First-principles data

hydroxylated α-cristobalite SiO2(101) (single silanols, 4.9 OH/nm²), loss peak (mostly the bend of OH bonded to Si) in the infrared difference spectrum (after less before, reacting groups only, field normal to the surface, 20 cm-1 line width) of the step Sn-O-H* + HfCl4 → Sn-O-HfCl3* + HCl (earlier: SnCl4 binds at O-H and loses Cl as HCl, then H2O replaces the grafted group's Cl with OH, releasing HCl (three times)), 1.6 nm² supercell; r2SCAN+rVV10 (remark: not checked against measurements; the product may have lower forms); loss of infrared intensity per cell, expressed as that of a single line of equal height 23 km/mol
β-Si3N4(0001) with 6.0 NH2 and 6.0 NH per nm², loss peak (mostly the antisymmetric N-H stretch of weakly hydrogen-bonded NH2 bonded to Si) in the infrared difference spectrum (after less before, reacting groups only, field normal to the surface, 20 cm-1 line width) of the step N-H* + Ru(EtCp)(dmpd) → N-Ru(EtCp)* + Hdmpd (dmpd = 2,4-dimethylpentadienyl), 1.5 nm² cell; r2SCAN+rVV10 (remark: not checked against measurements; the product may have lower forms); loss of infrared intensity per cell, expressed as that of a single line of equal height 7.7 km/mol
pristine Ru(0001), loss peak (mostly the symmetric N-H stretch of NH2 bonded to two Ru) in the infrared difference spectrum (after less before, reacting groups only, field normal to the surface, 20 cm-1 line width) of the step NH2* → NH* + H* (earlier: NH2 is adsorbed alone), 1.0 nm² supercell; r2SCAN+rVV10 (remark: not checked against measurements; the product may have lower forms); loss of infrared intensity per cell, expressed as that of a single line of equal height 1.8 km/mol
otherwise clean Si0.25Ge0.75(001)-2×1, loss peak (mostly the Si-H stretch of SiH bonded to two Ge and Si) in the infrared difference spectrum (after less before, reacting groups only, field normal to the surface, 20 cm-1 line width) of the step Cl* + H* → HCl(g) (at neighbouring atoms of two dimers in one row (Si-Cl and Si-H)), 2.5 nm² supercell; r2SCAN+rVV10 (remark: not checked against measurements; the product may have lower forms); loss of infrared intensity per cell, expressed as that of a single line of equal height 12 km/mol